orthorhombic SrSmAl3O7 (space group Cmm2, No. 35)
functional: r2SCAN, at 300 K with vibrations
vibrationally corrected r²SCAN volume at room temperature: 13.29 A^3/atom